Calculated properties

At the r2SCAN+rVV10 level, a C atom (in CH3Al; bonded to 3 H and Al) of reacted AlMe3 (split into CH3Al (on Ru) and 2 × CH3 (on Ru)) on clean Ru(0001) (at a coverage of 0.99/nm²) (remark: other products may be lower) shows a bond length C-H of 1.09 Å, a bond length C-Al of 1.95 Å and a height above the adsorbate-free surface's top heavy atom of 3.9 Å.
At the r2SCAN+rVV10 level, a C atom (bonded to 3 H and Al; one of 4 alike) of gaseous chlorodimethylaluminium dimer ([AlMe2Cl]2) (gas phase, single molecule) shows a bond length C-H of 1.09 Å and a bond length C-Al of 1.94 Å.
At the r2SCAN+rVV10 level, a C atom (bonded to 2 H, C and S) of intact adsorbed BuSH on amorphous HfO2 with 6.7 OH per nm² (coverage 0.84 per nm²) (remark: one small patch, and a learned potential made the glass) shows a bond length C-H of 1.09 Å, a bond length C-C of 1.52 Å, a bond length C-S of 1.83 Å and a height above the adsorbate-free surface's top heavy atom of -0.8 Å.
At the r2SCAN+rVV10 level, a C atom (bonded to 3 H and N; one of 2 alike) of intact adsorbed SiMe3(NMe2) on fluorine-passivated Si(100)-2×1 surface with a single F on every dimer atom (at a coverage of 0.85/nm²) shows a bond length C-H of 1.09 Å, a bond length C-N of 1.49 Å and a height above the adsorbate-free surface's top heavy atom of 1.1 Å.
According to r2SCAN+rVV10, a C atom (in C4H10AlO; bonded to 3 H and Al) of reacted AlMe2(OiPr) (split into C4H10AlO (on Co and Si) and CH3 (on Si)) on adsorbate-free CoSi2(111) cut to expose an intact Si-Co-Si sandwich layer (at a coverage of 0.91/nm²) (remark: other products may be lower) has a bond length C-H of 1.09 Å, a bond length C-Al of 1.94 Å and a height above the adsorbate-free surface's top heavy atom of 3.5 Å.
According to r2SCAN+rVV10, a C atom (in C3H9Si; bonded to 3 H and Si; one of 3 alike) of reacted SiMe3Cl (split into C3H9Si (on O) and Cl (with no bond to the surface)) on Ge(100)-(2×1), with one OH and one H on each dimer, and every OH on the same side of the row (coverage 0.78 per nm²) (remark: other products may be lower) has a bond length C-H of 1.09 Å, a bond length C-Si of 1.85 Å and a height above the adsorbate-free surface's top heavy atom of 2.8 Å.
According to r2SCAN+rVV10, a C atom (in C9H24HfN3; bonded to 2 H, N and C; one of 3 alike) of the adsorbed product of the step Hf(NEtMe)4 → Hf(NEtMe)3* + NEtMe* on bare wurtzite ZnO(10-10) (coverage 0.75 per nm²) (remark: the product may have lower forms) has a bond length C-H of 1.10 Å, a bond length C-N of 1.48 Å, a bond length C-C of 1.52 Å and a height above the adsorbate-free surface's top heavy atom of 2.8 Å.
According to r2SCAN+rVV10, a C atom (in C4H10Al; bonded to 2 H, C and Al; one of 2 alike) of the adsorbed product of the step O-H* + AlEt3 → O-AlEt2* + C2H6 on hydroxylated α-Al2O3(0001), with 15.3 bridging OH per nm² (coverage 0.73 per nm²) (remark: the product may have lower forms) has a bond length C-H of 1.10 Å, a bond length C-C of 1.54 Å, a bond length C-Al of 2.00 Å and a height above the adsorbate-free surface's top heavy atom of 2.7 Å.